Simulation summary

[r2SCAN shifted to the HSE06 gap] Mg3Si6P8 in P4332: direct absorption at 589 nm = 0.00 per μm, efficiency of an ideal solar cell 0.5 μm thick by direct absorption = 8.2 %
[r2SCAN+rVV10 shifted to the HSE06 gap] Rb2HgPo in Fm-3m: direct absorption at 589 nm = 0.00 per μm, efficiency of an ideal solar cell 0.5 μm thick by direct absorption = 14.4 %
[r2SCAN shifted to the HSE06 gap] Cs7NaSi8 in Pa-3: direct absorption at 589 nm = 0.00 per μm, efficiency of an ideal solar cell 0.5 μm thick by direct absorption = 16.8 %
[r2SCAN+U shifted to the HSE06 gap] NpFeK2O6 in Fm-3m: direct absorption at 589 nm = 0.00 per μm, efficiency of an ideal solar cell 0.5 μm thick by direct absorption = 3.0 %
[r2SCAN shifted to the HSE06 gap] silver(III) fluoride (AgF3) in Im-3: direct absorption at 589 nm = 0.00 per μm, efficiency of an ideal solar cell 0.5 μm thick by direct absorption = 13.4 %
[r2SCAN shifted to the HSE06 gap] Mg3Si6As8 in P4332: direct absorption at 589 nm = 0.00 per μm, efficiency of an ideal solar cell 0.5 μm thick by direct absorption = 14.9 %
[r2SCAN+rVV10 shifted to the HSE06 gap] cubic antiperovskite Sr3AsN: direct absorption at 589 nm = 3.6 per μm, efficiency of an ideal solar cell 0.5 μm thick by direct absorption = 27.5 %
[r2SCAN+rVV10 shifted to the HSE06 gap] BiAgBa2 in Fm-3m: direct absorption at 589 nm = 27 per μm, efficiency of an ideal solar cell 0.5 μm thick by direct absorption = 3.7 %
[r2SCAN shifted to the HSE06 gap] NpS2 in Fm-3m: direct absorption at 589 nm = 0.00 per μm, efficiency of an ideal solar cell 0.5 μm thick by direct absorption = 9.6 %
[r2SCAN shifted to the HSE06 gap] NiSeS in P213: direct absorption at 589 nm = 10 per μm, efficiency of an ideal solar cell 0.5 μm thick by direct absorption = 20.6 %
[r2SCAN+rVV10 shifted to the HSE06 gap] PaRbS3 in Pm-3m: direct absorption at 589 nm = 0.00 per μm, efficiency of an ideal solar cell 0.5 μm thick by direct absorption = 19.9 %
[r2SCAN shifted to the HSE06 gap + spin-orbit coupling] cubic double perovskite CuBiCs2Br6: direct absorption at 589 nm = 0.00 per μm, efficiency of an ideal solar cell 0.5 μm thick by direct absorption = 11.1 %